DFT results

With RPBE, we obtain for the monoclinic Tm₂GaGe(101̄) surface (space group P2₁/m) (remark: on (10−1)) an activation barrier Ea for dissociating gaseous CO₂ on the surface, calculated with the RPBE functional of 0.00 eV.
Calculations on the tetragonal Nb₄W₅(301) surface (space group I4/mmm) with r²SCAN yield an E_vac − EF of 4.62 eV.
With band alignment in G0W0 (on r²SCAN's bands), we obtain for the tetragonal Y₃Si₆N₁₁(110) surface (space group P4bm) (remark: a learned potential puts a cut that couldn't be used 0.46 J/m² lower) an IP (G0W0) of 4.96 eV and a G0W0 electron affinity of 0.16 eV.
Calculations on hexagonal ScCrC₂ (space group P6₃/mmc) with r²SCAN+rVV10 yield a compression modulus of 195 GPa.
Calculations on monoclinic Ag₂HgSiSe₃S (space group Cm) with an optimally tuned hybrid (PBE-based) yield a tuned SR EXX fraction of 30.2 % and a spread Ω of the Wannier function used in the optimal tuning of 2.40 Å².
Calculations on a dilute solid solution of tin in cubic Y₁₆Rh₁₅Sn (space group Fm3̄m) with r²SCAN (remark: with the Sn on Y) yield a dopant solution energy of -0.62 eV, a dopant solution enthalpy ΔH_sol at the solid solubility limit of 0.48 eV, a solute misfit volume ΔV of -7.9 Å3 and a vacancy–solute binding energy Eb of 0.20 eV.
Calculations on CsAg2InS3 (space group P21/c) with r²SCAN+rVV10 yield a calculated smallest direct band-gap energy Eg,dir of 1.47 eV.
Calculations on the orthorhombic GaAl₄Sb₅(010) surface (space group Imm2) with HSE06, as a correction to r²SCAN+rVV10 yield an ionization energy (HSE06) of 5.10 eV and a HSE06 electron affinity of the most stable surface of 3.50 eV.
Calculations on orthorhombic Ca₂NiPtP₂ (space group Pmc2₁) with r²SCAN yield a compression modulus of 99 GPa.
Calculations on monoclinic ZnBeSi₂N₄ (space group Pc) with r²SCAN, averaged at 300 K, over all directions yield an average hole effective mass of 1.42 m₀.
Calculations on the monoclinic Cu₂Ga₂Te₃S(110) surface (space group C2) with r²SCAN yield an E_surf of 0.39 J m⁻².
With r²SCAN, we obtain for Ca2PdGa3 (space group Cm) an elastic shear modulus of 34 GPa and a modulus of elasticity of 88 GPa.
With r²SCAN, we obtain for cubic PrCr₂Al₂₀ (space group Fd3̄m) (remark: 4f moments left out) a net magnetization of 0.14 μ_B/atom.
With G0W0 with spin-orbit coupling, we obtain for monoclinic Ga₂S₃ a calculated band gap of 3.38 eV. Measurements on it find a band gap of 3.2 eV.
With r²SCAN, we obtain for Li2GeF6 (space group P321) a compression modulus of 50 GPa.
With r²SCAN+rVV10, we obtain for monoclinic AgSbTe (space group C2/m) a net magnetization of 0.00 μ_B/atom.
With r²SCAN, we obtain for trigonal Mg₂TaIr₃ (space group P3̄m1) an average volume per atom of 15.1 Å^3/atom.
With BEEF-vdW, on RPBE's structures, we obtain for the cubic Co₂₁Ge₂B₆(111) surface (space group Fm3̄m) an adsorption energy ΔE_H calculated with the BEEF-vdW functional of -0.39 eV, an adsorption energy ΔE_S calculated with the BEEF-vdW functional of -2.02 eV and a hydrogen adsorption energy minus sulfur adsorption energy with the BEEF-vdW functional of 1.63 eV.
With r²SCAN, we obtain for cubic TaRu₃ (space group Pm3̄m) a compression modulus of 299 GPa.
Calculations on orthorhombic GdB (space group Cmcm) with r²SCAN+rVV10 yield an elongation of the Wulff shape of 1.07, a flatness of the crystal's equilibrium form of 1.63, a fraction of the Wulff shape covered by the predominant {hkl} family of 29 %, an area-weighted mean surface energy from the Wulff construction of 1.35 J m⁻², a ΔEf (5 nm particle) of -0.225 eV per atom and an ECS sphericity of 0.91.
Calculations on EuSbO4 (space group P21/c) with r²SCAN+rVV10 yield a formation energy of -2.41 eV per atom.
Calculations on tetragonal SrMg₉Ag₂ (space group I4₁/amd) with r²SCAN yield a ρ_calc of 3.08 g/cm3, an energy relative to competing phases of -1 meV per atom, an energy of cohesion of 2.04 eV per atom and a density of states at the Fermi energy of 0.50 per eV per atom.
Calculations on the (100) surface of Cu3TiS4 (space group P-43m) with r²SCAN (remark: on (100), next to Cu and S) yield a H₂ dissociation barrier starting from the gas-phase molecule at the r2SCAN level of 0.52 eV, a r2SCAN activation energy for dissociation of adsorbed H₂ of 1.19 eV, a transition-state energy ETS for dissociative adsorption of H₂ (r²SCAN) of 0.52 eV and a r2SCAN dissociative adsorption energy of H₂ (adjacent fragments) of 0.19 eV.
With HSE, we obtain for tetragonal AgMg₂AlS₄ (space group I4̄2m) a calculated smallest direct band-gap energy Eg,dir of 3.79 eV.
Calculations on the (0001) surface of 3R-MoS2 (space group R3m) with band alignment (HSE06, as a correction to r²SCAN+rVV10) yield a HER driving force of conduction-band electrons at pH 7 from HSE06 of -0.16 eV, a VBM offset below the O₂/H₂O redox level at pH 7 (HSE06) of 0.17 eV and a HSE06 limiting driving force for water splitting at pH 7 on the most stable surface of -0.16 eV.
With r²SCAN+rVV10, we obtain for the (100) surface of Ga4SnSb2Te (space group I-42m) an ionization energy (IE) calculated with a semilocal XC functional of 4.24 eV and an EA (semi-local DFT) of 3.59 eV.
With r²SCAN, we obtain for orthorhombic In₂WO₆ (space group P2₁2₁2₁) a net magnetization of 0.00 μ_B/atom.
Calculations on orthorhombic Zr₂AlSi₂ (space group Immm) with r²SCAN yield a ρ_calc of 5.14 g/cm3, an energy relative to competing phases of 4 meV per atom, an energy of cohesion of 5.65 eV per atom and a density of states at the Fermi energy of 0.41 per eV per atom.
With r²SCAN, we obtain for the (102) surface of FeRh5Ga4 (space group P4/mmm) an E_surf of 1.96 J m⁻².
Calculations on cubic CsScO₂ (space group Fd3̄m) with r²SCAN yield a ρ_calc of 3.78 g/cm3 and an energy relative to competing phases of 64 meV per atom.
Calculations on the Mgᵢ defect in cubic Zn₄Te₃Se (space group P4̄3m) with r²SCAN+rVV10, against HSE06's band edges yield a deepest defect level measured from the nearest band edge of 0.33 eV.
With r²SCAN+rVV10, we obtain for the monoclinic BaAs₃(201) surface (space group C2/m) an E_vac − EF of 3.92 eV.